First-principles data

1. CrAu<sub>5</sub> (C2/m, #12): PBEsol+SOC net magnetization 0.00 μB/atom